First-principles data

compound, symmetry, method, result
Co1 Eu1 H6 Na1, F-43m, r2SCAN+U, magnetic ordering (Curie) temperature 2.4 K; mean-field ordering temperature 3.1 K; asymptotic Curie temperature 3.1 K; magnon band width 0.31 meV; magnon stiffness constant D 0.93 meV Å²; exchange stiffness A 0.03 pJ/m
Cs1 O9 Pu3, Cmmm, r2SCAN, cohesive energy 5.43 eV/atom; calculated density 7.38 g/cc
thallium(I) arsenate, P63, r2SCAN, rms displacement of Tl along c at 298 K 0.168 Å; rms thermal displacement of Tl atoms normal to the c axis at 298 K 0.159 Å; rms displacement of As along c at 298 K 0.118 Å; rms thermal displacement of As atoms normal to the c axis at 298 K 0.135 Å; rms displacement of O along c at 298 K 0.157 Å; rms thermal displacement of O atoms normal to the c axis at 298 K 0.170 Å
MoRuP, Pnma, r2SCAN, E(best non-AM order) − E(best AM order) 6.3 meV per magnetic atom